Simulation summary

Formula & Symmetry & Theory & net spin moment [μB/atom] \\
\hline
NiGa₂O₄ & P4₁22 & HSE & 0.00 \\
NiAs-type IrSb & - & r²SCAN & 0.00 \\
BeGaAlO₄ & Pnma & r²SCAN & 0.00 \\
KLa3NiPtTe3 & R-3m & r2SCAN+D4 & 0.00 \\